DFT results

HSE06-D3(BJ) run on α-cristobalite SiO2(101) with 4.9 single silanols per nm², band of the O-H stretch of hydrogen-bonded OH bonded to Hf and Si (one mode per cell) at the reacting site after the step O-H* + HfI4 → O-HfI3* + HI, 1.6 nm² cell (remark: not checked against measurements; the product may have lower forms) finished: absolute IR intensity A per cell (E-field perpendicular to the surface) = 0.0 km/mol
rev-vdW-DF2 run on amorphous InGaZnO₄ surface with 6.9 OH groups per nm², band of the bend of OH bonded to two Zn (mixed with the bend of OH bonded to Ga; the higher in wavenumber of 2 such; one mode per cell) at the reacting site after the step O-HfCl3* + H2O → O-HfCl2(OH)* + HCl (earlier: HfCl4 binds at O-H and loses Cl as HCl), 1.2 nm² cell (remark: not checked against measurements; one small patch, and a learned potential made the glass; other bonds also changed, which the equation doesn't show; the product may have lower forms) finished: absolute IR intensity A per cell (E-field perpendicular to the surface) = 0.0 km/mol
r²SCAN+rVV10 run on pristine Ru(0001), band of the antisymmetric Ti-Cl stretch of Cl bonded to Ru and Ti (one mode per cell) at the reacting site after the step TiCl3* → TiCl2* + Cl* (earlier: TiCl4 dissociates at its bond to Cl), 1.0 nm² cell (remark: not checked against measurements; the product may have lower forms) finished: absolute IR intensity A per cell (E-field perpendicular to the surface) = 0.1 km/mol
DFT (PBEsol) run on pristine Ir(111), band of the antisymmetric C-H stretch of CH3 bonded to N (the 2nd highest in wavenumber of 3 such; 8 modes per cell) at the reacting site after the step Hf(NMe2)4 → Hf(NMe2)3* + NMe2*, 1.0 nm² cell (remark: not checked against measurements; the product may have lower forms) finished: absolute IR intensity A per cell (E-field perpendicular to the surface) = 43 km/mol